Simulation summary

- Mn2GeTe3 [Pmn21]: r2SCAN+rVV10 largest atomic moment 4.16 μB, magnetisation 0.00 T, lead of parallel spins over the best other order -380 meV per magnetic atom
- NaTlHgTe2 [I-4m2, #119]: a learned potential, which relaxed it where DFT didn't volume, as a learned potential alone relaxes it 30.41 Å³ per atom, formation energy, as a learned potential alone relaxes it -0.417 eV per atom, energy above rivals, as a learned potential alone relaxes it 75 meV per atom
- Hf2Co7 [Fmmm]: r2SCAN meta-GGA density 11.05 g/cm³, cohesive energy 5.29 eV/atom, states at Fermi level 0.92 per eV per atom
- YNiAs [P63/mmc]: r2SCAN meta-GGA formation energy -1.16 eV/atom
- perovskite sodium iron trifluoride: r2SCAN meta-GGA computed band gap 1.32 eV
- LuCrB4 [Cmmm, #65], no spin: DFT (PBE) volume 9.4 Å³/atom
- FePtAu [P4mm]: r2SCAN meta-GGA volume 15.1 Å³/atom
- IrAl2 [Fm-3m, #225]: DFT (PBE) volume 17.1 Å³/atom
- RbK2AlF6 [Fm-3m, #225]: HSE06 hybrid DFT computed least direct gap 8.25 eV
- SnGeSeS [R3m, #160]: r2SCAN meta-GGA density 4.77 g/cm³, energy above competing phases 60 meV/atom, cohesive energy 3.47 eV/atom
- RbTlO2 [R-3m, #166]: HSE06 hybrid DFT computed least direct gap 2.16 eV
- B2 VRu, no spin: r2SCAN meta-GGA formation energy -0.28 eV/atom